Computed values

We ran r²SCAN on the Cr-Pt compound CrPt₃ (Pm3̄m, No. 221) (fixed CrAu₃ cell) and found that its mean nearest-neighbour distance is 2.891 Å and its mean distance between the platinum site and the 12 closest atoms is 2.891 Å.
When SnGe₄Se₄Te (R3m, No. 160) (+1.5% biaxial strain parallel to (0001), zero out-of-plane strain) is calculated with r²SCAN, the mean nearest-neighbour distance is 2.726 Å, the minimum distance from Se to its nearest neighbors is 2.677 Å and the maximum distance from Se to its first-shell neighbors is 3.215 Å.